Computed values

Crystal; Space group; Case; experiment; Functional; Remark; Result
Cu2ScAlSe4; Fmm2; -; -; r2SCANh; -; calculated energy gap 2.11 eV
double perovskite Ba2FeWO6; Fm-3m, cubic; bismuth-for-iron substitution (BiFe), 1 out of 4; -; DFT (PBEsol); -; "DOS near E_F (about ±0.4 eV) 0.236 states/eV per atom; spin polarisation near the Fermi level -97.31 %; total spin magnetic moment of the cell 11 μB; max. atomic spin moment m_s 3.500 μB"
V3Mo2Ru; P4/mmm, tetragonal; nickel-for-ruthenium substitution (Ni_Ru), 1 out of 4; -; DFT (PBEsol); -; "length of lattice vector a 3.012 Å; lattice constant c 9.022 Å; doped-site bond distance d_avg, averaged over the 8 nearest neighbours 2.605 Å; change in cell volume per atom -0.539 %"
Sc4CoNi3; P4/mmm; (110) surface, 4.4 Å film; -; DFT (r2SCAN); -; specific surface energy 1.51 J m-2
Ca3La2; R-3m, rhombohedral; neutral lanthanum antisite on the calcium site (LaCa) (next to 12 Ca), in the calcium-rich limit, using a cell of 35 atoms; -; hybrid DFT (HSE06); doubtful: it includes the strain energy of another functional's geometry; defect formation energy 0.31 eV
LaPtPdIn; P-6m2; -; -; DFT (PBEsol); -; DOS near E_F (about ±0.4 eV) 0.484 states/eV per atom
USi2; I41/amd; (100) surface, 3.8 Å film; USi2 (phase not stated): work function = 3 eV (thermionic emission); optB86b-vdW; -; work function Φ 3.54 eV
LaCu2F6; C2/m; (010) surface, 4.1 Å film; -; hybrid DFT (HSE06); -; max. atomic spin moment m_s 0.435 μB
BiTe2; C2/m; sheet, 1 layer; -; rVV10; -; ionization potential (IP) 4.99 eV
lead metasilicate; Pm-3m, cubic; -; -; vdW-DF; -; "longitudinal sound speed in the polycrystalline material 6.130 km/s; transverse elastic wave velocity in the polycrystal 3.545 km/s; θ_D from elastic constants 526.9 K"
NbMoAl6; C2/m, monoclinic; zirconium-for-niobium substitution (ZrNb), 1 out of 4; -; optB88-vdW; -; "DOS near E_F (about ±0.4 eV) 0.277 states/eV per atom; spin polarisation near the Fermi level 16.00 %; total spin magnetic moment of the cell 1.754 μB; max. atomic spin moment m_s 0.375 μB"
Y2CuGa; -; (110)-oriented film, approximately 7 Å thick, with In on the outermost Ga sites; -; rev-vdW-DF2; -; work function Φ 4.04 eV
Pb2SSe; Fmmm; (100) surface, 10.6 Å film; -; DFT (r2SCAN); -; "mean nearest-neighbour (NN) spacing 2.887 Å; height difference between the highest and lowest nuclei in the film 8.518 Å; shortest nearest-neighbor distance 2.807 Å"
Ga5Al3As6Sb2; Pm; -; -; DFT (r2SCAN); -; "length of lattice vector a 8.201 Å; unit-cell edge length b 4.097 Å; lattice constant c 12.25 Å"
TaVSi; P4/nmm, tetragonal; -; -; DFT (PBEsol); -; volume per atom 14.4 Å3/atom
HfPtGa; P-62c, hexagonal; tin-for-gallium substitution (SnGa), 1 out of 12; -; r2SCAN+SOC; doubtful: it includes the strain energy of another functional's geometry; substitutional energy 0.59 eV
(11-20) BaMgAsH surface; P3m1, trigonal; film thickness 6.8 Å; -; hybrid DFT (HSE06); -; calculated smallest valence-to-conduction band gap at the same k-point 2.374 eV
RuAgSn4; Fmmm, orthorhombic; germanium-for-tin substitution (GeSn), 1 out of 16; -; hybrid DFT (HSE06); -; DOS near E_F (about ±0.4 eV) 0.285 states/eV per atom
Mg2VIn3S8; R-3m, rhombohedral; neutral vanadium self-interstitial, 28-atom supercell; -; GAM; -; "DOS near E_F (about ±0.4 eV) 0.265 states/eV per atom; spin polarisation near the Fermi level 65.73 %; total spin magnetic moment of the cell 8.199 μB; max. atomic spin moment m_s 2.452 μB"
Rh2Co; P-3m1; -; -; r2SCAN+rVV10; -; "DOS near E_F (about ±0.2 eV) 1.139 states/eV per atom; spin polarisation near the Fermi level -22.01 %; max. atomic spin moment m_s 2.085 μB"
InAl2As3; Cc; -; -; SOGGA; -; calculated energy gap 1.08 eV
(010) Sc6IrAg5 surface; Cmmm, orthorhombic; film thickness 14.3 Å; -; r2SCAN+D3(BJ)+SOC; -; work function Φ 3.70 eV
(010) LiMnF4 surface; P2_1/c, monoclinic; film thickness 7.0 Å; -; hybrid DFT (HSE06); -; specific surface energy 0.32 J m-2
Co3CuAl4; P2/m; -; -; DFT (PBEsol); -; lowest optical phonon frequency at Γ (imaginary shown as negative) 98.89 cm⁻¹